Simulation summary

| crystal | space group | system | method | remark | result |
|---|---|---|---|---|---|
| Pb2FeNbO6 | Amm2 | V_O× defect (next to 2 Fe), 30-atom simulation cell | PBEsol | not the ground state; doubtful | net μ_spin per cell 10.9 Bohr magnetons |
| Rb2MnF5 | P4/mmm | H_i× defect, 32-atom simulation cell | MS0 | doubtful | net μ_spin per cell 0.021 Bohr magnetons; maximum atom-resolved spin moment 4.130 Bohr magnetons |
| ordered PtS0.75Se1.25 | - | Bi_Pt defect (site 4 of 4) in a sheet, x_Bi = 25% | r2SCAN | doubtful | net μ_spin per cell 0.429 Bohr magnetons; maximum atom-resolved spin moment 0.092 Bohr magnetons |
| Ru2Co5Ni3 | P3m1 | Fe_Co defect (next to 9 Co and 3 Ru), x_Fe = 20% | vdW-DF2 | doubtful | net μ_spin per cell 8.699 Bohr magnetons |
| ReSSe | I-4m2 | Br_S defect, 1 of 8 replaced | MS2 | - | net μ_spin per cell 1 Bohr magnetons; maximum atom-resolved spin moment 0.267 Bohr magnetons |
| Ba2LaRuO6 | R-3 | Y_La defect, 1 of 4 replaced | optPBE-vdW | not the ground state; doubtful: the moment doesn't fit the electron count, so bands are partly filled on this k-mesh | net μ_spin per cell 8.754 Bohr magnetons; maximum atom-resolved spin moment 1.849 Bohr magnetons |
| D03-ordered Fe3Al | - | Ag_Fe defect (next to 8 Fe), 1 of 24 replaced | AM05 | doubtful | net μ_spin per cell 46.7 Bohr magnetons |
| škáchaite (CaCoC2O6) | - | Ca_Co× defect, 40-atom simulation cell | r2SCAN+rVV10 | - | net μ_spin per cell 9 Bohr magnetons; maximum atom-resolved spin moment 2.656 Bohr magnetons |
| LN-type ZnSnO3 | - | Ir_Sn defect, 1 of 8 replaced | r2SCAN | - | net μ_spin per cell 1 Bohr magnetons; maximum atom-resolved spin moment 0.574 Bohr magnetons |
| wurtzite-stannite Cu2MnSiSe4 | - | Ga_Si defect, 1 of 4 replaced | PBEsol | - | net μ_spin per cell 19 Bohr magnetons; maximum atom-resolved spin moment 4.093 Bohr magnetons |
| FrRbMnF5 | Pmmm | O substituting for F (5-fold site), 1 in 20 | PBEsol | doubtful: the cell isn't fully relaxed | net μ_spin per cell 1 Bohr magnetons; maximum atom-resolved spin moment 3.285 Bohr magnetons |
| ZrTeS4 | - | Br_S defect (next to 2 Te and 1 Zr) in a sheet, 1 of 48 replaced | LDA | - | net μ_spin per cell 0.961 Bohr magnetons; maximum atom-resolved spin moment 0.148 Bohr magnetons |